First-principles data

We ran r²SCAN on ordered YSc$_{0.5}$In$_{0.5}$N$_2$ [No. 160] ((0001) in-plane biaxial strain of -4.5%) and found that its harmonic mean of the directional hole effective masses is 0.431 m_e, its energy difference ΔE with respect to the unstrained lattice is 76.42 meV/atom and its mean biaxial stress (tension positive) is -21.61 GPa.

When La$_5$ScO$_9$ [No. 156] is calculated with AM05 (remark: doubtful), the harmonic mean of the directional hole effective masses is 5.334 m_e.